First-principles data

formula; space group; case; theory; remark; result
a-Ga-Zn-O (cation ratio Ga:Zn = 2:1); -; "O atom (of a hydroxyl; neighbours Ga at 2.00 Å (which has 3 O), Ga at 2.03 Å (5 O); H at 0.967 Å; 0.97 Å from the defect) at interstitial H (charge -1; as a hydroxyl; nearest metals Ga at 2.5 Å, Ga at 2.5 Å, Zn at 2.6 Å, Zn at 2.7 Å and Ga at 3.1 Å)"; LAK ΔSCF on r2SCAN geometries; "a learned potential made the glass; metals trap two of the electrons, and in HSE06 such forms are almost never as stable as charge +1; includes a lasting rearrangement of the glass; without the cell's charged background, about 0.2 eV higher per unit of positive charge"; ΔBE(O 1s) relative to the O mean in the defect-free film 0.73 eV
cubic Al (aluminum); Fm-3m; (110)[001] shear loading, all other σ_ij = 0; r²SCAN; past the first instability in r2SCAN; "shortest Al–Al bond length at peak stress among bonds present in the unstrained crystal 2.63 Å; d_max(Al–Al) at peak stress over the neighbour pairs of the undeformed lattice 3.27 Å"
a-In-Zn-O (cation ratio In:Zn = 2:1); -; "In atom (neighbours O at 2.01, 2.06, 2.12, 2.25 and 2.29 Å; nearest metal Zn at 3.02 Å; 2.56 Å from the defect) at interstitial H (charge +1; as a hydroxyl; nearest metals Zn at 2.3 Å, In at 2.6 Å, In at 2.7 Å, In at 2.8 Å and In at 2.8 Å)"; HSE06 on r2SCAN geometries; "such values missed their lab check, which had only other elements; a learned potential made the glass"; "QCC C_Q for In-115 -306 MHz; EFG asymmetry parameter η 0.32"
amorphous SiO2 with 4.1 OH per nm², carrying the product of O-H* + Mo(PhEt)2 → O-Mo(PhEt)(PhEt·H)*; -; H2 adsorbed, surface cell area 1.45 nm², p = 10 Pa; transition-state theory on HSE06-D3(BJ)//r2SCAN+rVV10; "not checked against measurements; one patch of a glass that a learned potential made; the precursor's own reaction is doubtful; the slab has a lower form"; log10 of the equilibrium fractional coverage of the molecular (non-dissociated) precursor state at 250 °C, ignoring its reactions -7.5
monoclinic HfO2(-111) hydroxylated to 2.3 bridged and 2.3 terminal OH groups/nm²; -; "O atom (in C4H10O3P; bonded to H and P; donating an H bond to O) of reacted BuPO3H2 (split into C4H10O3P (on Hf) and H (on O)), surface coverage 0.76 nm⁻²"; PBEsol ΔSCF on r2SCAN+rVV10 geometries; "not checked against measurements; other products may be lower"; core-level O 1s binding-energy shift (relative to O bonded to H and P in gaseous BuPO3H2) -1.71 eV
bare amorphous InGaZnO4; -; reaction Ta(NMe2)5 → Ta(NMe2)4* + NMe2* (dissociative adsorption), in-plane supercell area 1.16 nm²; r2SCAN+rVV10; "not checked against measurements; one patch of a glass that a learned potential made"; reactant adsorption energy (negative if bound) -2.94 eV
gaseous BMe(NH2)2; -; -; PBE0-D3(BJ); -; "permanent dipole moment 1.03 D; HOMO energy, E_HOMO -6.82 eV; calculated H-L gap 6.55 eV; zero-point vibrational energy 248.9 kJ/mol; standard molar entropy at 298 K 304 J/(mol K); strongest IR band position (harmonic) 371 cm⁻¹"
an isolated pair of neutral F and Ti atoms; -; lowest electronic state found, spin-unrestricted; scalar-relativistic Hartree-Fock; unlike r2SCAN's; "number of spin-up minus spin-down electrons with the atoms 1 Å apart 1; number of spin-up minus spin-down electrons with the atoms 1.4 Å apart 1"
amorphous Ga-Zn oxide (Ga:Zn = 1:5); -; "Zn atom (neighbours O at 1.92, 1.92 and 2.01 Å; nearest metal Zn at 2.53 Å; 2.18 Å from the defect) at an O vacancy (charge +1; the missing O was bonded to 5 Zn; nearest metals Zn at 2.2 Å, Zn at 2.2 Å, Zn at 2.3 Å, Zn at 2.4 Å and Zn at 2.7 Å)"; LAK on r2SCAN geometries; "a learned potential made the glass; it may ionize in a larger cell; this form is never the stable one in HSE06"; "local s spin magnetization inside the PAW sphere 0.034 electrons; α minus β p-electron population in the atom's PAW sphere 0.042 electrons; on-site d spin population (PAW sphere) 0.014 electrons"
Pca2₁ ZrO2 with 6.25% Sc on cation sites, compensated by vacancies on 1.56% of O sites; -; (111) thin film, in-plane biaxial strain -1%, one Zr30Sc2O63 quasirandom supercell, homogeneous ferroelectric switching with the path passing through the tetragonal polymorph; HSE06 on r2SCAN+rVV10 geometries; "not checked against measurements; probably an upper bound"; ΔE_sw (switching barrier) 27.6 meV per formula unit
Ga-O cleavage by HCl(aq) in a model of Ga silicate (cluster: [Ga(OH)3-OSi(OH)3]⁻); -; microsolvated by 3 additional H2O, c(preassociated etchant) = 1 mol/L, entering ligand first adds to the metal center; PBE0-D3(BJ)/SMD//B3LYP-D4; "this method missed its lab check; the metal has fewer neighbors than in many solids, so may react far more easily than its film; the metal may hold too few waters; ωB97M-V's barriers on metals are below measured ones; forms with a further bridge, which can be much lower, were left out"; "Gibbs free energy of activation ΔG‡ at 25 °C for the greatest climb from the reactants or any previously reached minimum 44.1 kJ/mol; log10 of the per-bond transition state theory rate in s⁻¹ at 25 °C with 1 M preformed etchant complex 5.1"
tetragonal ZrO2 (P42/nmc); -; in-plane lattice fixed to the polar phase's (001) plane at 0% biaxial strain, most stable orientation of this phase; PBEsol; not checked against measurements; "shortest pseudocubic lattice parameter 5.051 Å; intermediate pseudocubic lattice parameter 5.064 Å; maximum pseudocubic lattice parameter 5.257 Å"
gas-phase dissociative ionization e⁻ + TiCp2Cl → TiCpCl + Cp⁺ + 2 e⁻; -; -; ωB97M-V//ωB97X-D3(BJ); not checked against measurements; thermochemical threshold E_th(0 K) 11.88 eV
tungsten substituting for copper at the Σ5 (310)[001] symmetric tilt grain boundary in θ-CuAl2; -; solute on the Cu site 1.3 Å away from the interface plane, boundary area of 0.91 nm² per solute atom; r²SCAN; "not checked against measurements; the solute relaxes over 1 Å off that site"; segregation energy E_seg (zero: solute substituting in bulk CuAl2, negative: bound) -0.30 eV
Si(111), with one H on each top Si atom; -; etch step (*Si)SiF3 → *SiF + SiF2(g) (SiF2 leaving), 1.15 nm² cell; rev-vdW-DF2//r2SCAN+rVV10; r2SCAN+rVV10 missed its lab check on barriers; "activation energy 2.00 eV; reverse activation energy from the adsorbed products 0.25 eV; maximum energy climb along the path through desorption, from any state to a later one 2.00 eV"
reaction BH2Br(g) + e⁻ → BH2⁻(g) + Br(g); -; -; CCSD(T)//ωB97X-D3(BJ); "not checked against measurements; a ground state's spin is unsure"; thermochemical threshold E_th(0 K) 4.26 eV
the reaction CC(C)O* → CCO* + C* on Mo(110); -; -; harmonic transition-state theory on rev-vdW-DF2; this method missed its lab check on barriers; "log10 of the forward rate coefficient in s⁻¹ at 200 °C 6.8; log10 of the forward rate coefficient in s⁻¹ at 300 °C 8.1; log10 of the forward rate coefficient in s⁻¹ at 400 °C 9.1; log10 of the reverse reaction rate per site in s⁻¹ at unit coverages and 300 °C 1.0"
orthorhombic NiSi (nickel monosilicide); Pmmn; averaged over crystal orientations, single-crystalline, specularity p = 0, a axis shorter than b; RPBE + a Boltzmann size-effect model; "not checked against measurements; its bulk resistivity comes from a calculation that missed its lab check"; "resistivity of a 5 nm wide square wire at 295 K 37.4 uOhm cm; resistivity of a 10 nm wide square wire at 295 K 24.0 uOhm cm; resistivity of a 20 nm wide square wire at 295 K 17.2 uOhm cm; resistivity of a 50 nm wide square wire at 295 K 13.2 uOhm cm"
unsupported (110) nanosheet comprising 6 cationic layers of t-Hf0.5Zr0.5O2 (P42/nmc); -; indexed with a = 3.6 Å, b = 3.6 Å, c = 5.2 Å, alternating Hf/Zr planes, -3% in-plane biaxial strain, unpassivated; one-shot HSE06 on r2SCAN+rVV10 orbitals and geometries; not checked against measurements; E_bulk(parent crystal, same strain) − E_bulk(monoclinic P21/c, unstrained) 215.9 meV per cation
formation of RhCl(CO)* and CO* from RhCl(CO)2* on rhodium (111) precovered with CH3 at an areal density of 6.0 × 10¹⁴ cm⁻²; -; slab cell with a surface area of 1.01 nm²; rev-vdW-DF2; "the barrier may be too high, as the path starts above the reactants' lowest state; the layer rearranges into a higher form than its reference, and a lower one may exist; the search may have missed a lower arrangement of the layer"; "TS Rh···C distance (bond cleavage) 2.45 Å; abs(ν_imag) at the TS, rigid slab 153 cm⁻¹; q_Bader(ads) at the TS -0.73 e; zero-point vibrational energy correction to the forward reaction barrier -0.04 eV"
NH2/NH-terminated β-Si3N4(0001) with 6.0 NH2 nm⁻² and 6.0 NH nm⁻²; -; "N atom (in C4H15HfN4; bonded to 2 C and Hf; one of 2 alike) of the adsorbed product of the step N-Hf(NMe2)3* + N2H4 → N-Hf(NMe2)2(NHNH2)* + HNMe2 (earlier: Hf(NMe2)4 binds at N-H and loses NMe2 as HNMe2), surface coverage 0.67 nm⁻²"; HSE06 ΔSCF on r2SCAN+rVV10 geometries; "not checked against measurements; the product may have lower forms"; N 1s binding energy shift relative to N bonded to 2 C and one Hf in gas-phase TDMAH -1.77 eV
monoanion [As(HO2)3(OH)3]⁻ in water solution; -; "octahedral, singlet, ligand bound by 3 O, protonated at O ×3; ligand, in any protonation state: peroxide"; ωB97M-V/SMD//B3LYP-D4 with 12 explicit outer waters; -; net IAO charge on the outer-sphere waters -0.17 e
a 5-atom Rh cluster on Cu(111); -; unreacted with the surface; r2SCAN+rVV10; "this method missed its lab check; the program warned about an electronic state"; energy of the heaped or upright form less the flat-lying form 0.58 eV
2H-MoS2:Nb (P63/mmc, 12.5% Mo-site substitution, [Nb] = 2.3×10²¹ cm⁻³); -; bulk layered host at its undoped r2SCAN+rVV10 lattice constants, regularly spaced neutral dopants, without spin-orbit effects; HSE06 on r2SCAN+rVV10 geometries; not checked against measurements; "free-hole count per dopant 1; calculated host bandgap before doping 1.489 eV"